DFT results

## Ir₂RhAl₄ [P2/m]
DFT (r2SCAN) results
mean distance from Ir to its 11 nearest neighbours: 2.682 Å
mean distance from Rh to its 11 nearest neighbours: 2.664 Å

## Nb₂CoIr [Pmn2₁]
DFT (r2SCAN) results
mean distance from Ir to its 11 nearest neighbours: 2.733 Å